* CuAlTe2(110)/Li3NbO4(110) interface: r²SCAN+rVV10 with HSE06 band edges VBO (CuAlTe2 − Li3NbO4) 3.99 eV, CBO (CuAlTe2 − Li3NbO4) 0.622 eV